Calculated properties

| Formula | Case | Method | Remark | Result |
|---|---|---|---|---|
| β-Si3N4(0001) slab terminated by 6.0 NH2 and 6.0 NH per square nanometer of surface | Cl atom (in AlCl2; bonded to Al; accepting an H bond from N; one of 2 alike) of the adsorbed product of the step N-H* + AlCl3 → N-AlCl2* + HCl, adsorption density 0.67 nm⁻² | r2SCAN ΔSCF on r2SCAN+rVV10 geometries | not checked against measurements; the product may have lower forms | core-level Cl 2p3/2 binding-energy shift (relative to Cl bonded to Al in gaseous AlCl3) -3.75 eV; initial-state part of the Cl 2p3/2 shift (relative to Cl bonded to Al in gaseous AlCl3) -2.53 eV; final-state (screening) part of the Cl 2p3/2 shift (relative to Cl bonded to Al in gaseous AlCl3) -1.22 eV |
| bare a-InGaZnO4 | Cl atom (in BCl2; bonded to B, and to Zn of the surface) of reacted BCl3 (split into BCl2 (on O and Zn) and Cl (on Ga)), adsorption density 0.86 nm⁻² | r2SCAN ΔSCF on r2SCAN+rVV10 geometries | not checked against measurements; one small patch, and a learned potential made the glass; other products may be lower | core-level Cl 2p3/2 binding-energy shift (relative to Cl bonded to B in gaseous BCl3) -0.81 eV; initial-state part of the Cl 2p3/2 shift (relative to Cl bonded to B in gaseous BCl3) 0.72 eV; final-state (screening) part of the Cl 2p3/2 shift (relative to Cl bonded to B in gaseous BCl3) -1.53 eV |
| clean Ru(0001) surface | Cl atom (bonded to Si, and to Ru of the surface; one of 3 alike) of intact adsorbed SiCl4, adsorption density 0.99 nm⁻² | PBEsol ΔSCF on r2SCAN+rVV10 geometries | not checked against measurements; at best metastable, as a reacted form is lower | core-level Cl 2p3/2 binding-energy shift (relative to Cl bonded to Si in gaseous SiCl4, after adding the adsorbate-free surface's work function) -0.99 eV |
| bare NiSi(010), in the setting Pnma, whose b is the shortest axis | Cl atom (bonded to Ta; Cl-Ta 2.35 Å) of intact adsorbed TaCl5, coverage 0.89 per nm² | r2SCAN ΔSCF on r2SCAN+rVV10 geometries | not checked against measurements; the thin slab distorts; the surface is metastable, as it has a lower form; at best metastable, as a reacted form is lower; a charge-transfer final state, so the main line may lie higher | core-level Cl 2p3/2 binding-energy shift (relative to Cl bonded to Ta in gaseous TaCl5, 2.27 Å from its heavy neighbour, after adding the adsorbate-free surface's work function) -3.43 eV; final-state (screening) part of the Cl 2p3/2 shift (relative to Cl bonded to Ta in gaseous TaCl5, 2.27 Å from its heavy neighbour, after adding the adsorbate-free surface's work function) -2.13 eV |